compound & space group & method & result \\
\hline
RbTl2ZnCl5 & I4/mcm & r²SCAN+rVV10 & energy offset between the first and second valence bands 0.00 eV \\
sodium cobalt pyrophosphate (Na2CoP2O7) & P4_2/mnm, no. 136 & r²SCAN+U & largest spin magnetic moment in an atom-centered sphere 2.52 μ_B; energy of the lowest competing magnetic order relative to the lowest altermagnetic order -0.3 meV per magnetic atom \\
La2Co3ZnGe4 & P-4m2, no. 115 & DFT (r2SCAN) & 3d orbital population per Zn atom (occupied states) 9.9; centroid of the occupied Zn 3d PDOS (EF = 0) -7.59 eV; 4s orbital population per Ge atom (occupied states) 1.4; centroid of the occupied Ge 4s PDOS (EF = 0) -8.77 eV; 4p orbital population per Ge atom (occupied states) 3.1; centroid of the occupied Ge 4p PDOS (EF = 0) -3.03 eV \\
orthorhombic rhenium hexafluoride & - & r²SCAN+rVV10 & Curie temperature 6.1 K; T_ord (mean field) 8.2 K; Curie-Weiss temperature θCW 8.2 K; spin-wave bandwidth 6.7 meV; spin-wave stiffness 16 meV Å²; micromagnetic exchange constant 0.07 pJ/m \\